Task: estimate the DFT (PBEsol) result for the (110) surface of Mg3Zn2O5 in I4/mmm (6.4 Å film).
Answer: E_vac − E_CBM 3.0 eV

Q: What does DFT (LDA) give for the (11-20) surface of Zn2AsBr in R3m (8.1 Å film)?
A: The E_vac − E_CBM is 4.3 eV.